Computed values

compound, system, method, remark, "ΔG (298 K, 1 bar) [kJ mol⁻¹]", "ΔG (500 K, 1 bar) [kJ mol⁻¹]", "ΔG (700 K, 1 bar) [kJ mol⁻¹]"
gas-phase reaction Fe(acac)3 + HF → FeF(acac)2 + Hacac, acac: acetylacetonato, ωB97M-V//PBE0-D3(BJ), not checked against measurements; a ground state's spin is unsure, -5, -18, -30